Calculated properties

r2SCAN on r2SCAN+rVV10 geometries gives a free-standing (100) film of 6 cation layers cut from rutile (P42/mnm) TiO2 (2×2 cell, with 1 × (3 O replaced by 2 N) on each face per 54 Å² cell) (remark: not checked against measurements; these methods wrongly put other TiO2 phases below rutile) an energy relative to the bulk rutile (P42/mnm) phase and free NH3 and H2O at 0 K of 662.7 meV per cation.